Computed values

crystal	space group	functional	theoretical bandgap [eV]
NbNa2Se3	#2	HSE	1.23